the reaction CH3NCH* → CH2NCH* + H* on N-terminated ε-TaN(10-11)
functional: harmonic transition-state theory on rev-vdW-DF2
remark: this method missed its lab check on barriers
log10 of the forward rate coefficient in s⁻¹ at 200 °C: 0.9
log10 of the forward rate coefficient in s⁻¹ at 300 °C: 2.9
log10 of the forward rate coefficient in s⁻¹ at 400 °C: 4.3
log10 of the backward rate constant in site⁻¹ s⁻¹ at 300 °C and unit coverages: -1.9

α-cristobalite SiO2(101) with 4.9 single silanols per nm², band of the bend of OH bonded to Si (mixed with the umbrella of CH3 bonded to Si; the highest in wavenumber of 3 such; one mode per cell) at the reacting site after the step O-H* + SiMe2(NMe2)2 → O-SiMe2(NMe2)* + HNMe2, 1.6 nm² cell
functional: r2SCAN+rVV10
remark: such values missed their lab check in r2SCAN+rVV10; the product may have lower forms
harmonic vibrational wavenumber ν̃: 1279 cm⁻¹